Computed values

Within DFT (r2SCAN), Ge3Sc2Se3Te3 (R3m, rhombohedral) is found to have a calculated band gap of 0.00 eV.
NbP2 (C2/m, monoclinic) was studied in HSE03, where its calculated band gap equals 0.00 eV.
Within DFT (r2SCAN), orthorhombic ZrCaO3 is found to have a calculated band gap of 4.56 eV.
Rh4MnTi5 (P4/mmm, tetragonal) was studied in HSE03, where its calculated band gap equals 0.00 eV.
Within hybrid DFT (HSE06), MgC2 (P42/mnm, tetragonal) ((110)-plane biaxial strain: +1.5%, cell clamped out of plane) is found to have a calculated band gap of 3.90 eV.
CrLiKO4 (I-4, tetragonal) (+1% isotropic strain within the (001) plane) was studied in DFT (r2SCAN), where its calculated band gap equals 3.15 eV.
Within DFT (r2SCAN), NbSe (P4/nmm, tetragonal) is found to have a calculated band gap of 0.00 eV.
HgZnCdMgS4 (Pmm2, orthorhombic) was studied in hybrid DFT (HSE06), where its calculated band gap equals 2.19 eV.
CdI2-type SiS2 (P-3m1) was studied in HSE06+D3(BJ), where its calculated band gap equals 2.22 eV.
SnW3V2 (Cmmm, orthorhombic) was studied in DFT (r2SCAN), where its calculated band gap equals 0.00 eV.
Sb3Te4 (R-3m, rhombohedral) (using the Sb3Se4 cell parameters) was studied in HSE06+D3(BJ), where its calculated band gap equals 0.00 eV.
Within hybrid DFT (HSE06), SnZrPtSe6 (P312, trigonal) is found to have a calculated band gap of 1.22 eV.
Within DD-RSH-CAM, Al3BAs3Sb (Amm2, orthorhombic) is found to have a calculated band gap of 1.34 eV.
Tl2O2ClBr (Pmm2) was studied in DD-PBE0, where its calculated band gap equals 2.07 eV.
CCl3F3Si (C2/m) (+0.8% uniaxial strain along [100]) was studied in r²SCAN0, where its calculated band gap equals 8.99 eV.
C4H5F2NO2 (P21/c, monoclinic) (at 1.5 GPa) was studied in HSE06+D3(BJ), where its calculated band gap equals 7.23 eV.